First-principles data

r²SCAN run on Zr₂InN MAX phase finished: near-Fermi-level density of states (DOS, window half-width ≈ 0.2 eV) = 0.406 states/eV per atom
r2SCAN+rVV10 run on BaCu2Si (R3m) finished: near-Fermi-level density of states (DOS, window half-width ≈ 0.2 eV) = 0.480 states/eV per atom, Fermi velocity averaged over the Fermi surface = 4.770 10⁵ m/s
GGA-PBEsol run on Fe₂Ir₂Co₂GaSi (No. 115) finished: near-Fermi-level density of states (DOS, window half-width ≈ 0.2 eV) = 0.605 states/eV per atom, DOS spin polarization near EF = -41.81 %, largest local spin magnetic moment μ_spin = 2.866 μ_B, atomic orbital magnetic moment (most magnetic element) = 0.083 μ_B, isotropic shear modulus μ (Hill approximation) = 77.00 GPa, Young's modulus (Voigt–Reuss–Hill average) = 208.4 GPa
LDA run on CaFeCoC₂ (No. 119) finished: near-Fermi-level density of states (DOS, window half-width ≈ 0.2 eV) = 0.402 states/eV per atom
HSE06 run on Ti6CoCu (I4/mmm) finished: near-Fermi-level density of states (DOS, window half-width ≈ 0.2 eV) = 0.504 states/eV per atom, isotropic shear modulus μ (Hill approximation) = 72.25 GPa, Young's modulus (Voigt–Reuss–Hill average) = 185.2 GPa, c11 = 228.2 GPa, c12 = 89.85 GPa, c13 = 111.8 GPa
LDA+SOC run on Pd₃Zn₂In (No. 123), -3.6% uniaxial strain along [100] finished: near-Fermi-level density of states (DOS, window half-width ≈ 0.2 eV) = 0.311 states/eV per atom
r²SCAN run on In4Sb3Se (Cmmm) finished: near-Fermi-level density of states (DOS, window half-width ≈ 0.2 eV) = 0.486 states/eV per atom
mBEEF run on Pt₃AgIn₂ (No. 123) finished: near-Fermi-level density of states (DOS, window half-width ≈ 0.2 eV) = 0.367 states/eV per atom
rSCAN run on NiCu (No. 156), at 4 GPa finished: near-Fermi-level density of states (DOS, window half-width ≈ 0.2 eV) = 0.952 states/eV per atom, Fermi velocity averaged over the Fermi surface = 3.075 10⁵ m/s, DOS spin polarization near EF = -66.64 %, largest local spin magnetic moment μ_spin = 0.639 μ_B
r2SCAN+SOC run on AgTeS₂ (No. 31), +2% biaxial strain in the (010) plane, other dimensions held (remark: doubtful: the average over energy may be far from the value at the Fermi level itself, and can even change the other way) finished: near-Fermi-level density of states (DOS, window half-width ≈ 0.2 eV) = 0.177 states/eV per atom
mBEEF run on TaWMoS6 (Cm), +2% biaxial strain in the (001) plane finished: near-Fermi-level density of states (DOS, window half-width ≈ 0.2 eV) = 0.293 states/eV per atom
r²SCAN run on YbCu₂ (No. 227), on the lattice of YbPt2 (remark: doubtful: two programs disagree under PBEsol) finished: near-Fermi-level density of states (DOS, window half-width ≈ 0.2 eV) = 0.659 states/eV per atom
r²SCAN run on Pd₃Cu₇ (No. 12) finished: near-Fermi-level density of states (DOS, window half-width ≈ 0.2 eV) = 0.299 states/eV per atom
WC run on Ta₂Rh₃ (No. 139) finished: near-Fermi-level density of states (DOS, window half-width ≈ 0.2 eV) = 0.644 states/eV per atom
GGA-PBEsol run on PdAg (P21/m), on the lattice of AuAg finished: near-Fermi-level density of states (DOS, window half-width ≈ 0.2 eV) = 0.508 states/eV per atom, Fermi velocity averaged over the Fermi surface = 5.384 10⁵ m/s, isotropic shear modulus μ (Hill approximation) = 33.41 GPa, Young's modulus (Voigt–Reuss–Hill average) = 90.00 GPa, polycrystalline Poisson's ratio ν (Hill average) = 0.347, vL (polycrystal) = 3.670 km s⁻¹
v2-sregTM run on Mn₅Ga₂Al (No. 139) (remark: not the ground state) finished: near-Fermi-level density of states (DOS, window half-width ≈ 0.2 eV) = 0.554 states/eV per atom, DOS spin polarization near EF = -41.78 %, largest local spin magnetic moment μ_spin = 2.315 μ_B